Simulation summary

Q: What does r²SCAN on HSE06 geometries give for a gallium monovacancy complexed with a substitutional boron impurity at the gallium site in hexagonal gallium(III) nitride (charge -1, spin 1, about C1 symmetry, nucleus: Ga with 4 N at 1.92 to 1.99 Å, 3.62 Å from the atom with the most spin) (remark: the isotropic part lacks core polarization; in a test radical the isotropic part was over 25% off the all-electron value)?
A: The isotropic hyperfine parameter a(⁶⁹Ga) is -53.7 MHz and the anisotropic part (A∥ − a_iso)/2 of the ⁶⁹Ga hyperfine interaction is 0.49 MHz.